First-principles data

According to r2SCAN+rVV10, BaPtH4 (No. 83) has a net magnetization of 0.00 μ_B/atom.
According to r2SCAN+rVV10, K5V3F20 (No. 14) has a net magnetization of 0.00 μ_B/atom.